Computed values

AM05 predicts that Ba₂SO (space group P4̄m2, No. 115) has an atomic volume of 32.9 Å³ per atom.
DFT-HSE06 gives Pb_In (site 2 of 3) in In₃GaAl₂As₆ (space group Cm, No. 8) (on 1 of 9 sublattice sites) a calculated widest band gap in the vicinity of the Fermi level of 0.664 eV and a calculated HOMO-LUMO gap of 0.000 eV.
r2SCAN+rVV10 predicts that a (010) slab of LaCoN₃ (space group C2/m, No. 12) (film 8.0 angstroms in thickness) has an electron affinity (EA) of 2.36 eV.
DFT-PBEsol gives a neutral S vacancy (site 2 of 5) in a sheet of WMo2S5Te (27-atom cell, from the pure elements) an E_f of 3.14 eV.